{"compound": "thermal ALD of Ru on Ru(0001) from Ru(PhEt)(chd), then (CH3)3CNH2", "system": "doses: 10 Pa for 2 s then 100 Pa for 10 s, with 5 s purges, PhEt: ethylbenzene, chd: 1,3-cyclohexadiene", "method": "a mean-field microkinetic model on optB88-vdW//rev-vdW-DF2 (worse than guessing on published processes)", "remark": "this model missed its lab check; the model has no sink for the precursor's carbon, so any that stays limits growth; no growth of Ru, with solid C favoured; that may be false, as this functional puts deposition too far uphill", "net Ru GPC at 100 °C [atoms/nm²]": 0.00, "net Ru GPC at 200 °C [atoms/nm²]": 0.00, "net Ru GPC at 300 °C [atoms/nm²]": 0.00, "net Ru GPC at 400 °C [atoms/nm²]": 0.00}